{"formula": "MoO2Cl2 on Si-terminated Mo3Si(110) with 8.9 preadsorbed Si atoms per nm²", "case": "surface cell area 1.35 nm²", "xc": "rev-vdW-DF2", "remark": "an adsorbed state may be short-lived", "net Bader charge of the adsorbate [e]": -2.48, "adsorption-induced work function shift Δφ [eV]": 0.40, "ω_max of the adsorbate (harmonic) [1/cm]": 649}
{"formula": "SiH3 adsorbed on Ru/Si-terminated CsCl-type RuSi(110) precovered with 6.2 CO per nm²", "case": "0.97 nm² cell", "xc": "rev-vdW-DF2", "net Bader charge of the adsorbate [e]": 0.12, "adsorption-induced work function shift Δφ [eV]": -0.12, "ω_max of the adsorbate (harmonic) [1/cm]": 2112}